DFT results

1. (111) face of bare gold, ordered monolayer of the phosphonic acid C18H39O3P (R-PO(OH)2 → RPO3* + H2, R = octadecyl), 4.58 molecules per nm², 1 per cell: rev-vdW-DF2 (remark: this kind of calculation missed its lab check; such tilts were far too large; without the herringbone reconstruction) angle between the chain axis and the surface normal 38 °
2. (0001) face of bare rhenium, ordered monolayer of the carboxylic acid C5H10O2 (R-COOH → RCOO* + ½ H2, R = butyl), 3.81 molecules per nm², 1 per cell: rev-vdW-DF2 (remark: this kind of calculation missed its lab check; such tilts were far too large) angle between the chain axis and the surface normal 74 °
3. (111) face of bare silver, ordered monolayer of the alcohol C10H5F17O (R-OH → RO* + ½ H2, R = 1H,1H,2H,2H-perfluorodecyl), 3.47 molecules per nm², 1 per cell: rev-vdW-DF2 (remark: this kind of calculation missed its lab check; such tilts were far too large) angle between the chain axis and the surface normal 35 °
4. bare monoclinic WO3(001), ordered monolayer of the phosphonic acid C7H9O3P (R-PO(OH)2 → RPO3H* + H*, R = benzyl, H* on a surface anion), 1.84 molecules per nm², 1 per cell: rev-vdW-DF2 (remark: this kind of calculation missed its lab check; such tilts were far too large; protons moved, so the layer isn't quite the equation's product) angle between the chain axis and the surface normal 87 °
5. unmodified RuAl (110) surface, ordered monolayer of the alkyne C12H5F17 (R-C≡CH → RCC* + ½ H2, R = 1H,1H,2H,2H-perfluorodecyl), 2.66 molecules per nm², 1 per cell: rev-vdW-DF2 (remark: this kind of calculation missed its lab check; r2SCAN+rVV10's magnetism here may be an artefact; such tilts were far too large) angle between the chain axis and the surface normal 51 °
6. (111) face of bare rhodium, ordered monolayer of the phosphonic acid C10H6F17O3P (R-PO(OH)2 → RPO3* + H2, R = 1H,1H,2H,2H-perfluorodecyl), 2.3 molecules per nm², 1 per cell: rev-vdW-DF2 (remark: this kind of calculation missed its lab check; such tilts were far too large) angle between the chain axis and the surface normal 56 °
7. bare Ru(0001), ordered monolayer of the thiol C18H38S (R-SH → RS* + ½ H2, R = octadecyl), 3.97 molecules per nm², 1 per cell: rev-vdW-DF2 (remark: this kind of calculation missed its lab check; such tilts were far too large) angle between the chain axis and the surface normal 46 °